Calculated properties

At the DFT (r2SCAN) level, CsAlS2 [C2/c] shows an electronic part of the relative permittivity at the r²SCAN level of 3.25.

According to hybrid DFT (HSE06), tetragonal Hf₃Ba₄PoO₁₂ [P4/mbm] has a net magnetization of 0.0 μB/atom.

At the an independent-particle absorption spectrum (r²SCAN+rVV10, shifted to HSE06's gap) level, orthorhombic AlAuLi₂As₂ [Ibam] (gap: HSE06, wavelength: 589, thickness: 500) shows a computed optical absorption edge minus bandgap of 0.07 eV, an index of refraction at 589 nm of 3.96 and a birefringence value (Δn) at λ = 589 nm of 0.504.

According to r²SCAN, of the electrons alone, at long wavelengths, cubic cesium calcium chloride has a refr. index of 1.622 and a Δn of 0.000. In experiments on it, the refractive index is 1.603 (at 589 nm).

According to DFT (r2SCAN), orthorhombic scandium phosphate (ScPO₄) [Cmcm] has a frequency of the strongest IR mode between 770 and 1250 cm⁻¹ of 909 cm-1, a fraction of the full-spectrum IR intensity in the strongest line between 770 and 1250 cm⁻¹ of 22 %, a maximum IR mode intensity (770–1250 cm⁻¹) of 1318 km/mol per formula unit and a total IR intensity per unit volume between 770 and 1250 cm⁻¹ of 49.84 km/mol per Å³.

According to DFT (r2SCAN), monoclinic Al₂PaYC₃ [P2₁/m] has a formation energy of -0.5 eV/atom.

At the r²SCAN+rVV10 level, RbBe2(BO3)F2 [R32] shows a D_calc of 3.05 g/cc, an energy relative to the most stable decomposition products of -28 meV per atom and an atomization energy per atom of 5.88 eV/atom.

According to r²SCAN+rVV10, trigonal Ga₂SrH₂ [P3̄m1] has a principal component of the electric field gradient at the gallium nucleus of 4.79 10²¹ V/m², a Ga quadrupolar asymmetry parameter η_Q of 0.00, a ⁶⁹Ga NQR frequency of 9.90 MHz and a Ga-69 QCC of 19.79 MHz.

According to DFT (r2SCAN), ScRh4Ir [Cmmm] has a formation energy of -0.4 eV/atom.

According to r²SCAN+rVV10, rhombohedral YCs₂Se₆ [R3̄] has a computed bandgap of 0.0 eV.

According to DD-r²SCANH with spin-orbit coupling, SrMg2Sb2 [P-3m1] has an E_g^dir − E_g (DD-r2SCANH) of 0.77 eV.

According to DFT (LDA), cubic PbSr [Pm3̄m] has a net magnetization of 0.0 μB/atom.

According to DFT (r2SCAN), monoclinic calcium diantimonide (CaSb₂) [P2₁/m] has a formation energy of -0.7 eV/atom.

At the r²SCAN+rVV10 level, half-Heusler BiPdCe (remark: the magnetic order is undecided) shows a max. atomic moment of 0.98 Bohr magnetons, a μ_0M_s of 0.00 T and an energy gain of the FM state over the most stable alternative spin configuration of 0.0 meV per magnetic atom.

According to r²SCAN+rVV10, 3R-ZrCl2 [R3m] has a splitting between the top two valence bands at the VBM of 3.00 eV, a minimum CB to CB+1 separation ΔE_min around the CBM of 0.53 eV, a smallest energy separation to the next band among states near the valence band maximum of 3.00 eV and an average effective mass of the heavier carrier of 0.86 m_0.

According to DFT-PBEsol, sphalerite zinc selenide has an isochoric thermal pressure coefficient γ_V at room temperature calculated with PBEsol of 1.43 MPa/K and a magnitude of (∂P/∂T)_V at room temperature from PBEsol of 1.43 MPa/K.